First-principles data

| Crystal | Symmetry | System | Method | Remark | Result |
|---|---|---|---|---|---|
| Ag2HfCl6 | P-31m | sheet, 3 layers | r2SCAN+rVV10 | - | ionization potential 7.0 eV |
| CaCu3Si4O12 | Im-3, #204 | - | GAM | - | CBM effective mass 5.64 m0 |
| LaY2ScP4 | P2/m, #10 | neutral V_Sc, 32-atom simulation cell, with respect to the elemental phases | r2SCAN | - | formation energy 6.9 eV |
| Mg2Cd4Se3Te3 | Cm, #8 | neutral V_Se (site 2 of 3), 36-atom simulation cell, with respect to the elemental phases | PBEsol | - | formation energy 3.2 eV |
| Sr4PbS5 | I4/mmm, #139 | - | r2SCAN+rVV10 | - | atomic volume 27 Å³ per atom |
| FeNi5Pt8In2 | Fmmm, #69 | - | HSE06 | - | near-Fermi-level density of states (DOS, window half-width ≈ 0.4 eV) 0.309 states/eV per atom; spin polarization P close to the Fermi level -28.83 %; maximum local spin moment 3.744 Bohr magnetons |
| ordered Hg0.75Cd0.25Se0.125S0.375Te0.5 | Pm, #6 | - | r2SCAN | - | atomic volume 31 Å³ per atom |
| Ca2PtAs2 (110) surface | C2/m, #12 | 7.9 Å slab | r2SCAN+SOC | - | near-Fermi-level density of states (DOS, window half-width ≈ 0.2 eV) 0.465 states/eV per atom |
| HfTeHI | R3m, #160 | nanosheet, 1 ML | r2SCAN+D3(BJ) | - | CBM effective mass 1.17 m0 |
| δ-Al3Ni2 (11-20) surface | - | 8.0 Å slab | HSE06 | doubtful | near-Fermi-level density of states (DOS, window half-width ≈ 0.2 eV) 0.367 states/eV per atom |
| ordered Ga0.75Al0.25P | P3m1, #156 | neutral Ga_P (site 3 of 8), 48-atom simulation cell, with respect to the elemental phases | SevenNet-0+D3(BJ) (machine-learned potential) | - | formation energy 1.4 eV |
| Ca3Mg3In8 | C2/m | neutral Ca interstitial, 28-atom cell | r2SCAN | - | maximum host-atom displacement 1.381 Å |